DFT results

r2SCAN meta-GGA run on Y2CoGa2 (C2/m) finished: average volume per atom = 21 Å³ per atom
r2SCAN meta-GGA run on RhPtGe2 (P21/m) (remark: metallic, and in good metals electrons carry most of the heat) finished: Pugh's ductility index (B/G) = 2.09, longitudinal wave velocity = 4.90 km/s, shear-wave speed cs = 2.65 km/s, mean sound velocity vm = 2.95 km/s, Debye temperature TD = 351 K, theoretical minimum κL = 0.90 W/(m K)
r2SCAN+U run on Li4Cu3Mn(PO4)4 (Pm) finished: μ_Mn = 4.20 Bohr magnetons
r2SCAN meta-GGA run on Fe2Pd9Au (P4/mmm) finished: μ_Fe = 3.56 Bohr magnetons
r2SCAN+U run on SrNi4O8 (R-3m) finished: maximum spin moment within an atomic sphere = 1.68 Bohr magnetons
HSE06 hybrid DFT run on Zn3TeO6 (C2/c) finished: theoretical lowest direct bandgap = 3.32 eV, theoretical band gap with SOC = 3.23 eV, theoretical minimum vertical band gap in the presence of SOC = 3.33 eV
r2SCAN meta-GGA run on Zr5Ga2Ge (I4/mcm) finished: average volume of zirconium atoms by Bader partitioning = 17.9 Å3, average volume of gallium atoms by Bader partitioning = 22.6 Å3, average volume of germanium atoms by Bader partitioning = 27.1 Å3
r2SCAN meta-GGA run on Ti3Mo2Al (P4/mmm) finished: first-neighbor distance r(Ti–Mo) = 2.66 Å, first-neighbor distance r(Ti–Al) = 2.82 Å
r2SCAN meta-GGA run on Eu2(CO3)3 (C2) finished: elastic tensor component C11 = 83.1 GPa, elastic tensor component C12 = 16.9 GPa, elastic tensor component C13 = 55.9 GPa, elastic tensor component C22 = 118 GPa, elastic tensor component C23 = 22.8 GPa, elastic tensor component C33 = 99.6 GPa
r2SCAN meta-GGA run on SrLaPd10 (Pmmm) finished: average volume per atom = 18 Å³ per atom
r2SCAN+U run on Sr2ZnNi2(PO4)4 (P1) finished: first-neighbor distance r(P–O) = 1.50 Å, first-neighbor distance r(Ni–O) = 1.90 Å, first-neighbor distance r(Zn–O) = 1.90 Å, first-neighbor distance r(Sr–O) = 2.52 Å
HSE06 hybrid DFT run on NiRhF6 (R-3) finished: theoretical energy band gap = 2.1 eV
HSE06 hybrid DFT run on LaBi3Ni4O12 (P1) finished: theoretical lowest direct bandgap = 1.77 eV, theoretical band gap with SOC = 1.62 eV
HSE06 hybrid DFT run on Sr3CrNb2O9 (P-3m1) finished: theoretical bandgap Eg for a single spin orientation = 3.84 eV
r2SCAN meta-GGA run on Cu5ZnGa2 (P4/mmm) finished: mean Bader charge on copper atoms = -0.12 e, mean Bader charge on zinc atoms = 0.23 e, mean Bader charge on gallium atoms = 0.18 e
r2SCAN with spin–orbit coupling run on KCaPS4 (P21/m) finished: valence-band spin splitting = 0.00 meV, linear spin-splitting coefficient for holes = 0.00 eV Å, spin-splitting energy ΔE (CB) = 0.00 meV, linear spin-splitting coefficient of the conduction band = 0.00 eV Å